Calculations on Ti$_{2}$ZrGeO$_{8}$ (Pmmm) with r²SCAN+SOC (remark: doubtful: the cell and its end members may not have kept one structure) yield a mixing energy relative to Zr$_{3}$GeO$_{8}$ and Ti$_{3}$GeO$_{8}$ in the Pmmm structure of 41.07 meV atom⁻¹.